Computed values

Q: What does r²SCAN+rVV10 give for Pb(IO3)2 (lead(II) iodate) (P21, #4)?
A: The mass per unit volume is 6.62 g/cc, the E_hull (compound itself excluded from the hull) is 41 meV atom⁻¹ and the cohesive energy is 3.19 eV atom⁻¹.
In the lab, Pb(IO3)2 (orthorhombic, Pbcn) shows a density of 6.5 g/cm³ (298 K).

Task: estimate the r²SCAN result for ScCo2Sn (Fm-3m, #225).
Answer: mass per unit volume 7.78 g/cc, E_hull (compound itself excluded from the hull) -16 meV atom⁻¹, cohesive energy 4.55 eV atom⁻¹ and DOS(E_F) 0.26 per eV per atom

Task: estimate the PBEsol result for La2YMg2 (I4/mmm, #139).
Answer: mass per unit volume 4.70 g/cc, E_hull (compound itself excluded from the hull) 18 meV atom⁻¹ and DOS(E_F) 1.18 per eV per atom

Task: estimate the r²SCAN+D4 result for CuBS (R3m).
Answer: mass per unit volume 4.49 g/cc and E_hull (compound itself excluded from the hull) 430 meV atom⁻¹

Task: estimate the r²SCAN result for InGaF6 (R-3, #148).
Answer: mass per unit volume 4.75 g/cc, E_hull (compound itself excluded from the hull) -6 meV atom⁻¹ and cohesive energy 4.14 eV atom⁻¹

Task: estimate the r²SCAN result for Ga (gallium) (Ibam, #72) (NSP calculation).
Answer: mass per unit volume 6.33 g/cc, cohesive energy 2.73 eV atom⁻¹ and DOS(E_F) 0.33 per eV per atom
Experimentally, Ga (Cmce) has a cohesive energy of 272 kJ/mol. Experimentally, Ga (orthorhombic, Cmce) has a density of 5.904 g/cm³ (302.8 K, solid).

Q: What does r²SCAN give for TlYO3 (P-3c1, #165)?
A: The mass per unit volume is 7.59 g/cc, the E_hull (compound itself excluded from the hull) is 18 meV atom⁻¹ and the cohesive energy is 5.23 eV atom⁻¹.

Q: What does r²SCAN give for VOF3 (I41/a)?
A: The mass per unit volume is 3.18 g/cc, the E_hull (compound itself excluded from the hull) is 5 meV atom⁻¹ and the cohesive energy is 4.88 eV atom⁻¹.
In the lab, VOF3 (phase not stated) shows a density of 2.459 g/cm³ (293 K, pycnometry).